- In3GaP4 [I-42m], (102) surface: DFT (r2SCAN) E_vac − E_VBM 5.44 eV
- AgAlTe2 [I-42d], (1 1 0) slab: DFT (r2SCAN) E_vac − E_VBM 5.62 eV
- boron subarsenide (B6As), (10-11) slab: r2SCAN+rVV10 E_vac − E_VBM 5.94 eV
- anticotunnite Na2S, (1 0 0) slab: r2SCAN+rVV10 E_vac − E_VBM 3.44 eV
- PbTm2S4 [Pnma], (100) surface: DFT (r2SCAN) (remark: 4f levels left out) E_vac − E_VBM 5.55 eV
- orthorhombic Zr3N4, (1 0 0) slab: DFT (r2SCAN) E_vac − E_VBM 5.69 eV
- Y2O2Se [P-3m1], (01-11) slab: DFT (r2SCAN) E_vac − E_VBM 4.92 eV
- BiInSe3 [P21/m], (1 0 0) slab: r2SCAN+rVV10 E_vac − E_VBM 5.91 eV